{"compound": "silicon carbide", "space_group": "F-43m", "system": "in tension along [100], other stresses relaxed", "method": "DFT (PBEsol)", "remark": "not checked against measurements", "engineering strain corresponding to the ideal tensile strength [%]": 32.5}
{"compound": "amorphous HfO2 layer between Ru(0001) electrodes", "system": "interface 1", "method": "HSE06 hybrid DFT", "remark": "one small model of the interface; run without spin; this method failed its lab check on electron barriers", "EF − E_VBM of the oxide [eV]": 3.22}
{"compound": "bare Cu(111)", "system": "reaction IiPr → C9H15N2* + H* (by C-H scission; IiPr = 1,3-diisopropylimidazol-2-ylidene), 1.48 nm² cell", "method": "optB88-vdW//r2SCAN+rVV10", "remark": "r2SCAN+rVV10 missed its lab check on barriers", "Ea from the adsorbed state [eV]": 1.57, "energy of the transition state with respect to the separated reactants [eV]": -0.54}
{"compound": "zinc-blende Si0.5Ge0.5", "space_group": "F-43m", "system": "Ir_Si center, an ordered alloy, charge +1", "method": "r2SCAN meta-GGA", "remark": "such values missed their lab check; one k-point can split like atoms by about 0.3 eV", "initial-state Ge 2p core-level shift (CLS) in binding energy vs. pristine bulk, mean over 4 atoms 2.4 Å from the defect centre [eV]": 0.29}